Calculated properties

## reaction W(CH₃)₆(g) + 2 SiH₂I₂(g) → WSi₂(s) + 6 CH₃(g) + 4 HI(g)
rev-vdW-DF2 results
remark: this method missed its lab check, putting depositions too far uphill
reaction energy from total electronic energies: 8.84 eV
reaction free energy ΔG(T = 200 °C, p_i = 1 bar for each gas): 3.33 eV
reaction free energy ΔG(T = 300 °C, p_i = 1 bar for each gas): 2.34 eV
reaction free energy ΔG(T = 400 °C, p_i = 1 bar for each gas): 1.36 eV

## reaction TiCl₄(CO)(g) + e⁻ → TiCl₄(g) + CO⁺(g) + 2e⁻
B2GP-PLYP-D3(BJ)//ωB97X-D3(BJ) results
remark: not checked against measurements
thermochemical reaction threshold ΔE(0 K): 14.05 eV

## aqueous-phase [Pb(C₆H₅N₃)(H₂O)₄]2+, roughly square pyramidal, singlet, ligand bound by 1 ring N, protonated at ring N; ligand, in any protonation state: benzotriazole
B3LYP-D4/C-PCM with no outer waters results
O–H bond length for the most positively charged H: 0.972 Å
zero-point vibrational energy (ZPVE): 534.0 kJ/mol
coordination number of lead: 5

## the reactant complex of the gas-phase ligand exchange CuI + SiH3N(CH3)2 → Cu(N(CH3)2) + SiH3I, singlet
ωB97X-D3(BJ) results
distance between the Cu and I atoms whose bond is broken in the reaction: 2.38 Å
copper-iodine bond order from Mayer analysis for the bond that the reaction breaks: 1.08
distance between the Si and N atoms whose bond is broken in the reaction: 1.78 Å
silicon-nitrogen bond order from Mayer analysis for the bond that the reaction breaks: 0.89
Cu–N separation for the bond created by the reaction: 1.97 Å
Mayer bond order of the new Cu–N bond made by the reaction: 0.45

## gas-phase reaction InH2(iBu) → InH2 + iBu
PBE0-D3(BJ) results
remark: not checked against measurements
reaction enthalpy for bond cleavage at 298 K: 244.3 kJ/mol
reaction entropy change at 298 K, 1 bar: 173 J/(mol K)

## SiCl₄ adsorbed on fluorinated bixbyite Y₂O₃(111) with 9.3 F per nm², non-dissociative adsorption, θ = 0.52 nm⁻²
ωB97M-V//r2SCAN+rVV10 results
remark: not checked against measurements; partly dissociated, with a bond stretched by over 18%; one of several forms of this termination
binding energy to the surface (negative if bound): -1.98 eV

## pristine (0001) facet of Co, ordered monolayer of the alkyne C6H10 (R-C≡CH → RCC* + ½ H2, R = butyl), 3.81 molecules/nm², 1 per cell
r2SCAN+rVV10 on rev-vdW-DF2 geometries results
remark: this kind of calculation missed its lab check; such changes were mostly too negative
change in work function after coating (Δφ): -1.23 eV

## an isolated pair of neutral N and Br atoms, lowest electronic state found, relative to the separate atoms
scalar-relativistic ωB97M-V results
remark: not checked against measurements
E_int at R = 0.125 Å: 11491.6 eV
E_int at R = 0.15 Å: 8271.2 eV
E_int at R = 0.2 Å: 4751.4 eV
E_int at R = 0.25 Å: 3046.8 eV
E_int at R = 0.3 Å: 2066.6 eV
E_int at R = 0.35 Å: 1413.8 eV

## free-standing (1̄01) slab of monoclinic (P21/c) HfO₂ with 8 cation layers, 35 Å² surface cell, 1 × (one O swapped for 2 F) on each of the top and bottom faces
r2SCAN+rVV10 results
remark: the same calculation in HSE06 missed its lab check; the k-mesh can miss a band edge
ionization energy from the bulk VBM averaged over both surfaces: 8.72 eV

## HfZrO4 in Pc, Al on Zr's site next to interstitial H, polar orthorhombic phase, Hf and Zr in alternate (001) planes, charge -2, C1 symmetry, local vibrational mode: the 3rd highest of 3
PBEsol at r2SCAN's lattice results
ω_harm (96-site cell, 1 k-point): 1062 1/cm

## diamond (carbon), B interstitial (Bᵢ), 1 × 10²⁰ cm⁻³ neutral defects, each with 1 unpaired spin, at 300 K within the RTA
PBEsol (partly with r2SCAN force constants) + T-matrix and Boltzmann transport results
remark: the same calculation in r2SCAN missed its lab check; leaves out scattering by the defect's spin or reorientation; from a small supercell, whose images affect the defect strongly
cut-off frequency below which phonon modes account for 50% of the lattice heat conduction: 5.2 THz
phonon mean free path Λ corresponding to a normalized cumulative thermal conductivity of 50%: 1900 nm

## CuCl + SiHCl₃ → Cu(SiCl₃) + HCl (silylation, gas phase)
ωB97X-D3(BJ) results
interatomic distance R(Cu-Si) of the newly created bond in the first product: 2.23 Å
Mayer bond order of the first product's new copper–silicon bond: 1.04
Hirshfeld charge of Cu in the first product: 0.30 e
length of the new hydrogen–chlorine bond in the second reaction product: 1.28 Å
H-Cl Mayer BO (bond formed, product 2): 0.99

## AlN(101̄0) slab with a single H adsorbed on every top-layer N and a single NH₂ on every top-layer Al, band of the bend of NH bonded to Al and Hf (mixed with the rock of NH2 bonded to Al; the lower in wavenumber of 2 such; one mode per cell) at the reacting site after the step N-H* + Hf(NEtMe)4 → N-Hf(NEtMe)3* + HNEtMe, slab model with a cell area of 0.9 nm²
DFT-PBEsol results
remark: not checked against measurements; the product may have lower forms; rough, from few k-points
integrated IR absorption intensity per cell, summed over both in-plane polarisations: 200 km/mol

## gas-phase dissociative electron attachment e⁻ + TiCp(NH2) → TiCp⁻ + NH2
CCSD(T)//ωB97X-D3(BJ) results
remark: not checked against measurements; a ground state's spin is unsure
thermochemical reaction threshold ΔE(0 K): 3.75 eV

## otherwise H-covered Ge(001) with a (2×1) reconstruction, reaction SiH2I2(g) → SiH2I* + I* (dissociative adsorption) at the two atoms of one dimer (bare Ge and bare Ge), 2.56 nm² simulation cell
transition-state theory on rev-vdW-DF2//r2SCAN+rVV10 results
remark: r2SCAN+rVV10 missed its lab check on barriers
log10 of the gas-surface reaction rate in s⁻¹ per free site at a reactant gas pressure of 1 Torr and 300 °C: 2.8
log10 of the gas-surface reaction rate in s⁻¹ per free site at a reactant gas pressure of 1 Torr and 400 °C: 2.4
log10 of the gas-surface reaction rate in s⁻¹ per free site at a reactant gas pressure of 1 Torr and 500 °C: 2.2
log10 of the rate constant in s⁻¹ from the adsorbed state at 300 °C: 10.3
log10 of the rate constant in s⁻¹ from the adsorbed state at 400 °C: 10.5
log10 of the rate constant in s⁻¹ from the adsorbed state at 500 °C: 10.7

## perovskite SrTiO3 with 1 Sn for Ti in 8 formula units, stress-free, space group R3, pseudocubic axes a ≤ b ≤ c, single domain at 0 K and fixed strain
DFT (LDA) results
remark: the same calculation in r2SCAN+rVV10 missed its lab check; the cell is polar, so this may be a frozen ferroelectric's response; omits the quantum motion that keeps real SrTiO3 non-polar
Tr(ε_static)/3: 263
zero-frequency relative permittivity along a: 263
static dielectric constant along b: 263
static permittivity parallel to the c axis: 263

## hydrogen interstitial (H_i) in amorphous In-Zn oxide with In:Zn = 1:1, mean across sites
DD-PBE0 + transition-state theory with r2SCAN prefactors results
remark: a learned potential made the glass; not checked against measurements
log10(k/s⁻¹) for the lowest-barrier proton transfer between O atoms at 100 °C, q = +1: 4.4
log10(k/s⁻¹) for the lowest-barrier proton transfer between O atoms at 250 °C, q = +1: 6.9
log10(k/s⁻¹) for the lowest-barrier proton transfer between O atoms at 400 °C, q = +1: 8.1

## Co/Si-terminated CoSi(100) with one Co atom 0.9 Å below the surface replaced by Ge, off-site relaxation of Ge
BEEF-vdW on rescaled rev-vdW-DF2 geometries results
remark: the same calculation in rev-vdW-DF2 missed its lab check on pure metals; the clean slab may be magnetic
incorporation energy of Ge in place of Co with respect to crystalline Ge and ferromagnetic crystalline Co: 0.77 eV

## bare Rh(111), C atom (in C2H5; bonded to 3 H and C) of reacted ZnEt2 (split into C2H5Zn (on Rh) and C2H5 (on Rh)), coverage 1.01 per nm²
RPBE ΔSCF on r2SCAN+rVV10 geometries results
remark: its lab check passed, but had no case like this; other products may be lower
C 1s binding energy (referenced to the Fermi level, calibrated to one measured line): 284.14 eV

## CCHC* → CHC* + C* on Ni(111)
rev-vdW-DF2 results
remark: not checked against measurements
ΔE_r (each adsorbed species calculated separately): 0.23 eV

## Co_6 cluster on a 1T-PtSe₂ monolayer, minimum-energy configuration found, non-reacted with the surface
r2SCAN+rVV10 results
remark: this method missed its lab check; a larger cell may hold a lower, longer shape; rests on an intact structure that is metastable against reacting with the surface
binding energy per atom relative to isolated adatoms (positive = bound): 0.67 eV
energy to remove one atom from the cluster as an isolated adatom: 1.30 eV
cluster binding energy per atom with respect to atoms in vacuum (> 0 if bound): 3.03 eV
energy to split into supported clusters of 4 and 2 atoms: 1.92 eV
energy to split into supported clusters of 3 and 3 atoms: 1.74 eV

## sinoite (disilicon dinitride oxide), H–P defect pair (Hᵢ–P_Si), charge +1, spin 1/2, about C1 symmetry, nucleus: O with 1 P at 1.55 Å and 1 Si at 1.68 Å, 2.4 Å from the atom with the most spin
r2SCAN on HSE06 geometries results
remark: this charge is never the stable one
¹⁷O quadrupolar coupling constant C_Q: -7.51 MHz
site spin magnetisation (Voronoi-cell integration): 0.025 electrons

## MgPt₅P in P4/mmm, #123, r2SCAN-optimized geometry
DFT-r2SCAN results
mean Fermi velocity v_F: 6.09 ×10⁵ m/s

## aluminum at the coherent interface between copper (111) and bilayer hexagonal BN, solute coverage 1 atom per 0.66 nm², 1:1 coincidence cell, 0° rotation, BN strained 0.7% and 0.7%
RPBE+D4 results
remark: not checked against measurements; an idealized interface, with no sites tried inside the BN
E_seg,min (from a bulk Cu substitutional site, negative if bound): -0.07 eV

## amorphous Al₂O₃ (7.2 OH per nm²) that has undergone O-H* + WCl₅ → O-WCl₄* + HCl, H2 adsorbed, 1.11 nm² periodic slab model
r2SCAN+rVV10 results
remark: not checked against measurements; one patch of a glass that a learned potential made; the precursor's own reaction is doubtful; the slab has a lower form
adsorption energy for molecular (undissociated) adsorption, negative if favorable: -0.02 eV

## Al/F co-doped SrHfO₃ perovskite (1 Al replacing Hf and 1 F replacing O per 8 f.u.), most favorable arrangement found, P1 symmetry, no external stress
DFT-PBEsol results
remark: not checked against measurements
lowest Γ-point optical phonon frequency (40-atom cell, no LO-TO splitting): 63 1/cm
maximum optical phonon frequency at Γ (40-atom cell, LO–TO splitting neglected): 826 1/cm

## gas-phase reaction SbF3 + H2O → SbF2(OH) + HF
PBE0-D3(BJ) results
remark: not checked against measurements
ΔH_298K for the reaction: 25.6 kJ/mol
reaction entropy change at 298 K, 1 bar: 3 J/(mol K)

## V_Al on the Al–Zr-terminated L1_2 Al₃Zr(111) surface, unreconstructed surface
DFT-r2SCAN results
remark: this method missed its lab check on pure metals' adatoms
hopping barrier: 1.23 eV
Arrhenius activation energy for diffusion (formation + migration), stoichiometric material at 300 °C: 2.99 eV

## Cu(111) with adsorbed TiI₄ and no other surface species or termination layer, non-dissociative adsorption, θ = 1.14 nm⁻²
r2SCAN+rVV10 results
deformation energy of the surface: 0.21 eV
energy cost of distorting the adsorbate from its free geometry to its adsorbed geometry: 3.14 eV
interaction term of the adsorption energy, with adsorbate and surface in their deformed geometries: -6.40 eV
nonlocal correlation contribution to the adsorption energy (dispersion): -1.06 eV
zero-point energy change upon adsorption (ΔZPE): -0.01 eV
largest harmonic wavenumber of the adsorbed species: 276 1/cm

## O-vacancy defect in low-density a-InGaZnO₄ (5.53 g cm⁻³), N = 168 atoms, sample 8, E_F − E_CBM = 0, with respect to ½O₂
HSE06 (relaxed in HSE06) results
remark: a learned potential made the glass; not checked against measurements
sum of the lowest formation energy and the long-range migration barrier, charge +2: 4.13 eV

## otherwise hydrogen-covered silicon (111) face, band of the bend of SiH bonded to three Si (6 modes per cell) at the reacting site after the step SiH2Cl2(g) → SiHCl2* + H* (at two neighbouring top atoms (bare Si and bare Si)), slab model with a cell area of 1.2 nm²
r2SCAN+rVV10 results
remark: not checked against measurements; this method's intensities are noisy on Si and Ge, and weak ones by twofold or more; the product may have lower forms
IR intensity per cell with the field normal to the surface: 0.1 km/mol

## a-InGaZnO (In:Ga:Zn = 5:1:3), O atom (bonded to 2 In and 2 Zn; 3.94 Å from the defect) at interstitial H (charge -1; as H on metal; nearest metals In at 1.8 Å, Zn at 1.9 Å, In at 2.3 Å, Ga at 2.5 Å and Zn at 3.4 Å)
DFT-r2SCAN results
remark: not checked against measurements; a learned potential made the glass; usually not the lowest form at this charge; without the cell's charged background, about 0.2 eV higher per unit of positive charge; with the core hole its sign may differ
initial-state contribution to the O 1s binding energy shift from the average over O atoms in the defect-free film: 0.27 eV
initial-state ΔBE(O 1s) vs. the same atom without the defect: 0.05 eV